Computed values

When Mg15Sb (space group No. 187) is calculated with r2SCAN meta-GGA, the shortest Mg–Mg distance is 3.15 Å and the nearest-neighbour Mg–Sb distance is 3.18 Å. When La6Mg5Sn (space group Cmmm) is calculated with r2SCAN meta-GGA, the nearest-neighbour La–Mg distance is 3.37 Å and the nearest-neighbour La–Sn distance is 3.41 Å. We ran r2SCAN meta-GGA on Ag2PdZn (space group No. 123) and found that its shortest Ag–Ag distance is 2.76 Å and its nearest-neighbour Pd–Zn distance is 2.76 Å. We ran r2SCAN meta-GGA on AgF6GeK (space group No. 149) and found that its nearest-neighbour Ge–F distance is 1.81 Å, its nearest-neighbour Ag–F distance is 2.44 Å and its nearest-neighbour K–F distance is 2.68 Å. We ran r2SCAN meta-GGA on Au4Pd7Zr (space group No. 2) and found that its nearest-neighbour Zr–Pd distance is 2.75 Å, its shortest Pd–Pd distance is 2.78 Å and its nearest-neighbour Pd–Au distance is 2.79 Å. When Br5CdKTl2 (space group No. 36) is calculated with r²SCAN+rVV10, the nearest-neighbour Cd–Br distance is 2.75 Å, the nearest-neighbour K–Br distance is 3.05 Å and the nearest-neighbour Tl–Br distance is 3.22 Å. When Ir4MgTiZn2 (space group No. 123) is calculated with r2SCAN meta-GGA, the nearest-neighbour Ir–Zn distance is 2.62 Å, the nearest-neighbour Ti–Ir distance is 2.62 Å and the nearest-neighbour Mg–Ir distance is 2.64 Å. We ran r2SCAN meta-GGA on Ag4MgSrZn2 (space group No. 166) and found that its nearest-neighbour Mg–Ag distance is 2.61 Å, its nearest-neighbour Ag–Zn distance is 2.70 Å and its nearest-neighbour Sr–Ag distance is 3.27 Å. When IrB (space group P63/mmc) is calculated with r2SCAN meta-GGA, the shortest B–B distance is 1.98 Å and the nearest-neighbour Ir–B distance is 2.24 Å. When CuLaMg (space group No. 12) is calculated with r2SCAN meta-GGA, the shortest Cu–Cu distance is 2.67 Å, the nearest-neighbour Mg–Cu distance is 2.70 Å and the nearest-neighbour La–Cu distance is 2.86 Å. We ran r²SCAN+rVV10 on Br8Ca3Cd (space group No. 166) and found that its nearest-neighbour Cd–Br distance is 2.82 Å and its nearest-neighbour Ca–Br distance is 2.88 Å. We ran r²SCAN+rVV10 on Bi2CaY2 (space group No. 127) and found that its nearest-neighbour Y–Bi distance is 3.16 Å and its nearest-neighbour Ca–Bi distance is 3.21 Å. When La4N (space group No. 221) is calculated with r²SCAN+rVV10, the nearest-neighbour La–N distance is 2.61 Å and the shortest La–La distance is 3.69 Å. When Ag2BaSe2 (space group No. 141) is calculated with r²SCAN+rVV10, the nearest-neighbour Ag–Se distance is 2.49 Å and the nearest-neighbour Ba–Se distance is 3.22 Å. We ran r²SCAN+rVV10 on C12H28O4P2PtS4 (space group No. 2) and found that its nearest-neighbour H–C distance is 1.09 Å, its nearest-neighbour C–O distance is 1.47 Å, its nearest-neighbour P–O distance is 1.58 Å, its nearest-neighbour P–S distance is 2.02 Å and its nearest-neighbour Pt–S distance is 2.34 Å. We ran r²SCAN+U on F6MgV (space group No. 12) and found that its nearest-neighbour V–F distance is 1.83 Å and its nearest-neighbour Mg–F distance is 1.97 Å.